First-principles data

Sc4MoWN8 (F222) by HISS (remark: doubtful: it includes the strain energy of another functional's geometry) => formation energy referenced to the Fddd phases of Sc2WN4 and Sc2MoN4 0.187 meV per atom